Calculations on a fluorine interstitial defect adjacent to a substitutional gallium dopant in diamond-cubic germanium (space group Fd-3m) (in its lowest form at each charge) with HSE06 yield an algebraically smallest eigenvalue of P_ij, the elastic dipole tensor, in the 0 charge state (positive if the crystal expands) of 4.8 eV, an intermediate principal elastic dipole component, charge 0 (sign convention: positive = expansive) of 5.1 eV and a P_1 in the 0 charge state (elastic dipole principal values ordered P_1 ≥ P_2 ≥ P_3, positive for dilatation of the crystal) of 14.2 eV.
With r²SCAN + transition-state theory with a kT/h prefactor, we obtain for an N vacancy near the interface of SiO2 on the polar faces of GaN (0.7 Å into the GaN from interface 2, the N face, (000-1), of GaN against SiO2, total charge +1, reaction: among the atoms of the N vacancy + H2, a step that breaks Ga-H and Si-H and forms Ga-H and Si-H) (remark: one path at one site in one model; a more direct path may be much lower; the products have a lower arrangement; not checked against measurements) a log10 k_−1 (k_−1 in s⁻¹, reverse step, ZPE-corrected) at 125 °C of 7.3 and a log10 k_−1 (k_−1 in s⁻¹, reverse step, ZPE-corrected) at 400 °C of 9.8.
With LAK with a full core hole on r²SCAN geometries, we obtain for an O atom (neighbours Ga at 1.80 Å (which has 4 O), Ga at 1.83 Å (4 O), In at 2.22 Å (4 O); 3.0 Å from the defect) at an O vacancy (charge 0; the missing O was bonded to 1 In and 3 Ga; nearest metals In at 1.8 Å, Ga at 1.9 Å, Ga at 2.3 Å, Ga at 2.3 Å and Ga at 3.2 Å) in a-InGaO (In:Ga = 1:2) (remark: such values missed their lab check; a learned potential made the glass) a defect-induced shift of the same atom's O K-edge onset of -0.63 eV and an O K-edge XANES centroid shift (same atom, with defect minus without) of 0.23 eV.
Calculations on the cleavage reaction N2H4(a) → 2 NH2(a) on the N(CH3)2-covered Mo(110) facet (4.5 N(CH3)2 per square nanometre) (1.12 nm² cell) with r²SCAN+rVV10//rev-vdW-DF2 (remark: not checked against measurements; the layer rearranges into a higher form than its reference, and a lower one may exist) yield a surface reaction energy ΔE, each adsorbate in its own cell of -3.08 eV.